First-principles data

- ordered Hf<sub>0.5</sub>Zr<sub>0.5</sub>O<sub>2</sub> (space group P-1), barium dopant on a hafnium site (BaHf), chemically ordered alloy: r2SCAN with HSE06 band edges + a polaron self-interaction correction (remark: a charge may not be stable) zero-phonon line for electron capture in charge state -1 3.74 eV, relaxation energy for electron capture in charge state -1 1.28 eV, average phonon energy for electron capture in charge state -1 70 meV, lower limit on the Huang–Rhys factor for electron capture by a center of charge -1 18.4, classical energy barrier to non-radiative electron capture by the defect in charge state -1 1.18 eV, spectral width of the emission at T = 300 K (e⁻ capture, initial q = -1) 0.75 eV
- ordered Ga<sub>0.875</sub>Al<sub>0.125</sub>As (space group F-43m), antimony dopant on an aluminum site (SbAl), chemically ordered alloy: DD-RSH-CAM zero-phonon line for hole capture in charge state +1 0.89 eV, Franck–Condon shift for hole capture at charge +1 0.21 eV, average phonon energy ⟨ħω⟩ for hole trapping at a defect of charge +1 23 meV, Huang–Rhys factor (lower bound) for hole capture in the +1 charge state 9.0, classical barrier for nonradiative hole capture in charge state +1 0.54 eV, PL peak position for radiative hole capture by the +1 charge state 0.68 eV
- luzonite Ga<sub>0.75</sub>Al<sub>0.25</sub>As, antimony dopant on an aluminum site (SbAl), chemically ordered alloy: DD-RSH-CAM zero-phonon line for hole capture in charge state +1 0.97 eV, Franck–Condon shift for hole capture at charge +1 0.20 eV, average phonon energy ⟨ħω⟩ for hole trapping at a defect of charge +1 25 meV, Huang–Rhys factor (lower bound) for hole capture in the +1 charge state 8.0, classical barrier for nonradiative hole capture in charge state +1 0.75 eV, PL peak position for radiative hole capture by the +1 charge state 0.77 eV
- MgAl2O4 spinel (space group Fd-3m), Bi on Al's site: HSE06 hybrid DFT (remark: a charge may not be stable) zero-phonon line for electron capture in charge state +1 4.53 eV, relaxation energy for electron capture in charge state +1 1.22 eV, average phonon energy for electron capture in charge state +1 82 meV, lower limit on the Huang–Rhys factor for electron capture by a center of charge +1 14.9, classical energy barrier to non-radiative electron capture by the defect in charge state +1 2.23 eV, PL band maximum ħω_max for radiative capture of a CBM electron in charge state +1 3.31 eV